Calculated properties

crystal; symmetry; functional; volume-normalized absorption cross section of a small nanosphere in water (400–700 nm) [μm²/μm³]; volume-normalized absorption cross section of a small nanosphere in water (700–1350 nm) [μm²/μm³]
HfTi2Mo; Immm; r²SCAN; 12; 5.0
Ti2NbAl5; I4/mmm; r²SCAN; 13; 5.1
Sc2PtAu; P4/mmm; r²SCAN; 30; 6.3
La2Pd2Cu15; R-3m; r²SCAN; 17; 4.3
CaPd2Bi2; P2_1/m; r²SCAN; 21; 7.0
Ru5Al4Si; P4/mmm; r²SCAN; 23; 5.9
Sr2Ag3Al4Sn; P-4m2; r²SCAN; 18; 7.2
Y2Rh3IrGe4; P-4m2; r²SCAN; 19; 5.6